Calculated properties

Formula & Symmetry & Case & Theory & Remark & Result \\
\hline
Ti$_{3}$Ni & Pm$\bar{3}$n & zinc-for-nickel substitution (ZnNi), on 1 of 8 sublattice sites & r²SCAN+rVV10 & - & density of states within about 0.4 eV of the Fermi level 1.187 states/eV per atom \\
PtPdNi$_{2}$Si$_{2}$ & P4mm & neutral silicon-on-platinum antisite defect (SiPt), cell size N$_{atoms}$ = 24 & LDA & - & density of states within about 0.4 eV of the Fermi level 0.321 states/eV per atom \\
ScZr$_{2}$Zn$_{3}$ & P4/mmm & neutral zirconium vacancy (VZr), cell size N$_{atoms}$ = 24 & PBEsol & doubtful: this method may have relaxed the cell to another structure than the given one & density of states within about 0.4 eV of the Fermi level 0.886 states/eV per atom \\
TiMnS4 & P2/m & I substituting for S (next to 1 Mn and 2 Ti), 1 in 24 & rVV10 & doubtful: it relaxed to a cell whose proportions differ from the given one's by over 8% & density of states within about 0.4 eV of the Fermi level 0.377 states/eV per atom; spin polarisation near the Fermi level -37.55 %; net spin moment of the cell 17.02 μB; largest spin moment on one atom 2.686 μB \\
Ti2V2C3N & R-3m & Sn substituting for V, 1 in 8 & r2SCAN & - & density of states within about 0.4 eV of the Fermi level 0.425 states/eV per atom \\
ZrPt$_{4}$Pd & Cmcm & - & HSE06 & - & density of states within about 0.4 eV of the Fermi level 0.445 states/eV per atom \\
Co5Ni3Ag2 & P3m1 & - & HSE06 & doubtful: the cells may be in different spin or electronic states, so their differences needn't come from the stated change & density of states within about 0.4 eV of the Fermi level 0.268 states/eV per atom; spin polarisation near the Fermi level -17.69 %; largest spin moment on one atom 2.294 μB \\
SrHfP$_{2}$ & R3m & neutral strontium vacancy (VSr), cell size N$_{atoms}$ = 28 & PBEsol & - & density of states within about 0.4 eV of the Fermi level 0.250 states/eV per atom \\
MoCu$_{3}$Te$_{4}$ & P$\bar{4}$3m & iodine-for-tellurium substitution (ITe), on 1 of 16 sublattice sites & PBEsol & - & density of states within about 0.4 eV of the Fermi level 0.690 states/eV per atom \\
HfZrAl$_{4}$ & F$\bar{4}$3m & neutral zirconium vacancy (VZr), cell size N$_{atoms}$ = 24 & LAK & - & density of states within about 0.4 eV of the Fermi level 0.364 states/eV per atom \\
Rb$_{2}$PdF$_{5}$ & P4/mmm & - & WC & - & density of states within about 0.4 eV of the Fermi level 0.079 states/eV per atom \\
Mo3B2 & P4/mbm & Pd substituting for Mo (6-fold site), 1 in 18 & r2SCAN & - & density of states within about 0.4 eV of the Fermi level 0.469 states/eV per atom \\
TaMo$_{15}$ & Pm$\bar{3}$m & - & r²SCAN+SOC & - & density of states within about 0.4 eV of the Fermi level 0.548 states/eV per atom \\
Ir$_{4}$Ga$_{3}$Al & P4/mmm & neutral helium at an interstitial site ($\mathrm{He_{i}}$), cell size N$_{atoms}$ = 32 & r²SCAN+SOC & doubtful & density of states within about 0.4 eV of the Fermi level 0.243 states/eV per atom \\
BaIn$_{2}$Sb & P4mm & tin-for-indium substitution (SnIn), on 1 of 16 sublattice sites & PBEsol & - & density of states within about 0.4 eV of the Fermi level 0.333 states/eV per atom \\
BaMo$_{3}$Te$_{3}$ & P6$_{3}$/m & - & r2SCAN & - & density of states within about 0.4 eV of the Fermi level 0.522 states/eV per atom \\
TiRu$_{6}$Si$_{5}$ & C2/m & neutral silicon vacancy (VSi) (site 1 of 3), cell size N$_{atoms}$ = 36 & HSE06 & - & density of states within about 0.4 eV of the Fermi level 0.154 states/eV per atom \\
FeAl$_{2}$ & Fd$\bar{3}$m & - & HSE06 & - & density of states within about 0.4 eV of the Fermi level 0.304 states/eV per atom \\
Au$_{7}$In$_{6}$Sn$_{2}$ & R3 & germanium-for-tin substitution (GeSn) (10-fold site), on 1 of 4 sublattice sites & HSE06 & - & density of states within about 0.4 eV of the Fermi level 0.297 states/eV per atom \\
VMoSb$_{4}$ & Cm & - & N12 & - & density of states within about 0.4 eV of the Fermi level 0.511 states/eV per atom \\
monoclinic VWS2Se2 & Pm, #6 & neutral vanadium-on-W antisite defect (site 2 of 2), 24-atom cell & PBEsol & - & density of states within about 0.4 eV of the Fermi level 0.418 states/eV per atom; spin polarisation near the Fermi level -13.14 %; net spin moment of the cell 3.219 μB; largest spin moment on one atom 0.941 μB \\
Nb$_{2}$W$_{3}$MoC$_{6}$ & Pmm2 & - & r2SCAN & - & density of states within about 0.4 eV of the Fermi level 0.442 states/eV per atom \\
VAgAl2 & P4/mmm & neutral Ag-on-V antisite, 32-atom cell & r2SCAN & - & density of states within about 0.4 eV of the Fermi level 0.397 states/eV per atom \\
PdCuAl$_{2}$ & P4/mmm & cobalt-for-copper substitution (CoCu), on 1 of 8 sublattice sites & HSE06 & - & density of states within about 0.4 eV of the Fermi level 0.210 states/eV per atom \\